Simulation summary

With OFR2, we obtain for Pt4AuNi5 (P4/mmm) (remark: doubtful: it includes the strain energy of another functional's geometry) a formation energy of -0.06 eV atom⁻¹. Calculations on Ni2AgCuSn4 (P-3m1) with PBEsol yield a formation energy of -0.18 eV atom⁻¹.